First-principles data

crystal & symmetry & system & method & remark & result \\
\hline
Ga₂S₂Se & I4₁md, No. 109 & - & WC & doubtful: it includes the strain energy of another functional's geometry & formation energy -0.64 eV per atom \\
YHfNi₂Al₄ & Amm2, No. 38 & Al_Hf⁰, cell size N_atoms = 32 & HSE12 & - & density of states within about 0.4 eV of the Fermi level 0.236 states/eV per atom \\
Hf₄RhCu & P4/mmm, No. 123 & Fe_Cu, on 1 of 4 sublattice sites & r2SCAN & - & density of states within about 0.4 eV of the Fermi level 0.751 states/eV per atom \\
BaRh2In5 & Immm & - & PBEsol & - & elastic Debye temperature 208.6 K \\
rhombohedral UCdO₄ & - & Ag_Cd, on 1 of 4 sublattice sites & RS-DDH & - & computed gap between filled and empty levels 1.826 eV; net spin moment of the cell 1 μB; largest spin moment on one atom 0.442 μB \\
Sc₄FeCo₃ & - & thin film exposing the (100) face, around 9 Å thick, {110} surface in the parent cubic setting, substitutional Ru on the outermost Co sites & HSE06 & doubtful & work function 4.12 eV \\
Ba₃CoTa₂O₉ (barium cobalt tantalate) & P-3m1, No. 164 & - & r2SCAN & - & computed widest gap near the Fermi level 1.049 eV; computed gap between filled and empty levels 1.049 eV \\
HfTaWSn & Pm, No. 6 & - & mBEEF & doubtful: it includes the strain energy of another functional's geometry & energy of mixing from HfW2Sn and HfTa2Sn in the P21/m structure -36.90 meV/atom \\
Zn₃Se₂Te & P3m1, No. 156 & Bi_Se (site 1 of 4), on 1 of 16 sublattice sites & HSE06 & doubtful: a missing or small moment may come from starting with too little spin, or none & computed widest gap near the Fermi level 1.254 eV; net spin moment of the cell 0.000 μB; largest spin moment on one atom 0.000 μB \\
(100)-oriented ZrNb₂N surface & P4/nmm, No. 129 & 8.2 Å slab & PET-MAD-S 1.6 (machine-learned potential) & - & surface energy 2.58 J/m² \\
(110)-oriented Sc₂RuIr surface & Fm-3m, No. 225 & 9.0 Å slab & r²SCAN+SOC & - & surface energy 2.23 J/m² \\
(010)-oriented Li₃OsO₄ surface & C2/m, No. 12 & 4.3 Å slab & HSE06 & not the ground state & net magnetic moment 0.21 μB per atom \\
Sn₂HfF₈ & C2/m, No. 12 & two-dimensional (2D) nanosheet, 2-layer stack & WC & - & electron affinity 2.05 eV \\
Ti2Pd3Te8Se2 & P3m1 & neutral Ti-on-Pd antisite (site 3 of 3), 45-atom cell & r²SCAN+D3(BJ) & - & density of states within about 0.4 eV of the Fermi level 0.527 states/eV per atom \\
CaCoNi2Ga4 & R-3m & (11-20) surface, 6.0 Å film & HSE12s & - & density of states within about 0.2 eV of the Fermi level 0.466 states/eV per atom \\
InNbO₄ (indium niobate) & Pnc2, No. 30 & Nbᵢ⁰, cell size N_atoms = 24 & LDA & doubtful & net spin moment of the cell 0.003 μB; largest spin moment on one atom 0.000 μB \\